Mg4TiTa3N8 in No. 166 was studied in r2SCAN meta-GGA, where its real part of the dielectric function at 633 nm equals 2.1 and its imaginary dielectric function ε2(633 nm) equals 0.52.
Ti5ZnIn4 in No. 123 was studied in r2SCAN meta-GGA, where its real part of the dielectric function at 633 nm equals 2.5 and its imaginary dielectric function ε2(633 nm) equals 18.
Ba2PtAu6Zn in No. 12 was studied in r2SCAN meta-GGA, where its real part of the dielectric function at 633 nm equals -0.59 and its imaginary dielectric function ε2(633 nm) equals 13.
Within r2SCAN meta-GGA, TaRu2Pt in P4/mmm is found to have a real part of the dielectric function at 633 nm of 18 and an imaginary dielectric function ε2(633 nm) of 35.
ZrRhP in No. 62 was studied in r2SCAN meta-GGA, where its real part of the dielectric function at 633 nm equals 9.0 and its imaginary dielectric function ε2(633 nm) equals 27.
Sc2HfNiIr2Al3 in No. 38 was studied in r2SCAN meta-GGA, where its real part of the dielectric function at 633 nm equals 1.5 and its imaginary dielectric function ε2(633 nm) equals 18.
Ac2PtZn3 in No. 25 was studied in r2SCAN meta-GGA, where its real part of the dielectric function at 633 nm equals -14 and its imaginary dielectric function ε2(633 nm) equals 12.
Within r2SCAN meta-GGA, Hf3Mn3Ge2Si in No. 189 is found to have a real part of the dielectric function at 633 nm of 2.9 and an imaginary dielectric function ε2(633 nm) of 21.
MgNi2As2 in No. 12 was studied in r2SCAN meta-GGA, where its real part of the dielectric function at 633 nm equals 1.7 and its imaginary dielectric function ε2(633 nm) equals 17.
Within r2SCAN meta-GGA, Ca3Pd5Al2 in No. 127 is found to have a real part of the dielectric function at 633 nm of -10 and an imaginary dielectric function ε2(633 nm) of 7.4.
Cu15Zn4Si in No. 123 was studied in r2SCAN meta-GGA, where its real part of the dielectric function at 633 nm equals -13 and its imaginary dielectric function ε2(633 nm) equals 5.4.
Within r2SCAN+rVV10, Y2Se in No. 63 is found to have a real part of the dielectric function at 633 nm of 2.6 and an imaginary dielectric function ε2(633 nm) of 11.
Ca3LaB24 in No. 65 was studied in r2SCAN meta-GGA, where its real part of the dielectric function at 633 nm equals 7.7 and its imaginary dielectric function ε2(633 nm) equals 0.52.
Within r2SCAN meta-GGA, B2 PdBe in Pm-3m is found to have a real part of the dielectric function at 633 nm of -7.2 and an imaginary dielectric function ε2(633 nm) of 9.9.
Ba2Pd6InSn in No. 12 was studied in r2SCAN meta-GGA, where its real part of the dielectric function at 633 nm equals 2.4 and its imaginary dielectric function ε2(633 nm) equals 19.
La3O2N in No. 70 was studied in r2SCAN meta-GGA, where its real part of the dielectric function at 633 nm equals -3.1 and its imaginary dielectric function ε2(633 nm) equals 0.79.
Within r2SCAN meta-GGA, Sc2Ru6BC in Fm-3m is found to have a real part of the dielectric function at 633 nm of 10 and an imaginary dielectric function ε2(633 nm) of 15.
Within r2SCAN meta-GGA, Hf4AlSi4 in No. 12 is found to have a real part of the dielectric function at 633 nm of 2.5 and an imaginary dielectric function ε2(633 nm) of 20.
UNi5 in F-43m was studied in r2SCAN meta-GGA, where its real part of the dielectric function at 633 nm equals 0.05 and its imaginary dielectric function ε2(633 nm) equals 32.
Within r2SCAN meta-GGA, Mg3AgSn2 in P4/mmm is found to have a real part of the dielectric function at 633 nm of -23 and an imaginary dielectric function ε2(633 nm) of 15.
Within r2SCAN meta-GGA, SrMg11Pt in No. 12 is found to have a real part of the dielectric function at 633 nm of -18 and an imaginary dielectric function ε2(633 nm) of 14.
Within r2SCAN meta-GGA, TaFe2B2 in No. 139 is found to have a real part of the dielectric function at 633 nm of 0.25 and an imaginary dielectric function ε2(633 nm) of 22.
Within r2SCAN meta-GGA, L10 NiCu is found to have a real part of the dielectric function at 633 nm of -7.1 and an imaginary dielectric function ε2(633 nm) of 17.
Within r2SCAN meta-GGA, HfNi2P2 in No. 164 is found to have a real part of the dielectric function at 633 nm of 3.3 and an imaginary dielectric function ε2(633 nm) of 13.